Simulation summary

bare, unpassivated (1̄11) surface of the monoclinic polymorph of ZrO₂, surface Zr atom (bonded to 6 O, and to F of the adsorbate; 1.3 Å below the adsorbate-free surface's top heavy atom; one of 2 alike) beside reacted SiF4 (split into F3Si (on O and Zr) and F (on Zr)), coverage 0.75 per nm²; HSE06 ΔSCF on r²SCAN+rVV10 geometries (remark: its lab check passed, but had no case like this; its calibration, in a metal, may not carry over; other products may be lower; less sure for a transition metal in a compound); Zr 3d5/2 BE (vs. E_vac of the adsorbate-free surface, one-point calibration to experiment) 186.90 eV
amorphous SiO2 with 4.1 OH per nm², Zr atom (bonded to 4 Cl, and to 2 O of the surface) of intact adsorbed ZrCl4, coverage 0.69 per nm²; HSE06 ΔSCF on r²SCAN+rVV10 geometries (remark: its lab check passed, but had no case like this; one small patch, and a learned potential made the glass; the surface is metastable, as it has a lower form; its calibration, in a metal, may not carry over; less sure for a transition metal in a compound); Zr 3d5/2 BE (vs. E_vac of the adsorbate-free surface, one-point calibration to experiment) 188.20 eV